First-principles data

Within DD-RSH-CAM, a H_i center in MgZn2N2 [P-3m1, #164] is found to have a transition level above valence band (+1/0) of 1.62 eV and a transition level below conduction band (+1/0) of 0.00 eV.
Within HSE, a C_Sb center in half-Heusler TbPtSb (remark: 4f levels left out) is found to have a transition level above valence band (0/-1) of 0.01 eV and a transition level below conduction band (0/-1) of 0.80 eV.